First-principles data

MACE-MPA-0 (machine-learned potential) run on monoclinic Mg3Y2Co2 in C2/m (remark: without LO-TO splitting) finished: highest optical phonon frequency at Γ = 248 cm^-1
HSE06+D3(BJ) run on monoclinic C4H10F4GeS2 in P21/c, at 1.5 GPa (remark: without LO-TO splitting) finished: highest optical phonon frequency at Γ = 3232 cm^-1
MEAM (force field) run on tetragonal Mn5FeCo4 in P4/mmm (remark: without LO-TO splitting) finished: highest optical phonon frequency at Γ = 248 cm^-1
GGA-PBEsol run on orthorhombic Cu2CdSiSe4 in Ama2 (remark: without LO-TO splitting) finished: highest optical phonon frequency at Γ = 366 cm^-1
MACE-MPA-0 (machine-learned potential) run on V2Rh3Pt in Cmmm (remark: without LO-TO splitting) finished: highest optical phonon frequency at Γ = 217 cm^-1
MACE-MPA-0 (machine-learned potential) run on monoclinic Ca2Sc3O6 in C2/m (remark: without LO-TO splitting) finished: highest optical phonon frequency at Γ = 451 cm^-1
PET-MAD-S 1.6 (machine-learned potential) run on tetragonal BaZnIn6 in P4/mmm (remark: without LO-TO splitting) finished: highest optical phonon frequency at Γ = 179 cm^-1
GGA-PBEsol run on BaPdS3 in P63/mmc (remark: without LO-TO splitting) finished: highest optical phonon frequency at Γ = 339 cm^-1
SevenNet-0 (machine-learned potential) run on trigonal TlCoCrO6 in P312 (remark: without LO-TO splitting) finished: highest optical phonon frequency at Γ = 583 cm^-1
SevenNet-0 (machine-learned potential) run on monoclinic CoFePdNi in P2/m (remark: without LO-TO splitting) finished: highest optical phonon frequency at Γ = 258 cm^-1
r²SCAN run on cubic titanium hydride, uniaxial strain ε = +2% along [110] (remark: doubtful: the cells may differ in a second way, such as a distortion that only some of them made, so their differences needn't come from the stated change; without LO-TO splitting) finished: highest optical phonon frequency at Γ = 1405 cm^-1
SevenNet-0 (machine-learned potential) run on orthorhombic BaCu4Se3 in Cmcm (remark: without LO-TO splitting) finished: highest optical phonon frequency at Γ = 192 cm^-1
vdW-DF run on trigonal Li2SnBr6 in P-31m (remark: without LO-TO splitting) finished: highest optical phonon frequency at Γ = 261 cm^-1
PET-MAD-S 1.6 (machine-learned potential) run on monoclinic Mg2CdZnSe4 in Cm (remark: without LO-TO splitting) finished: highest optical phonon frequency at Γ = 306 cm^-1
PET-OMat-S (machine-learned potential) run on AgCuIn2 in P-6m2 (remark: without LO-TO splitting) finished: highest optical phonon frequency at Γ = 174 cm^-1
PET-OMAD-S (machine-learned potential) run on rhombohedral In5NP2As2 in R3m (remark: without LO-TO splitting) finished: highest optical phonon frequency at Γ = 499 cm^-1